First-principles data

At the WC level, Pd [Fm-3m] shows a bulk modulus B of 211 GPa. In the lab, Pd (Fm-3m) shows a bulk modulus of 193.06 GPa (cubic, 298 K). At the LDA level, BaZr3O6 [R32] (at 10 GPa) shows a calculated band-gap energy of 0.00 eV.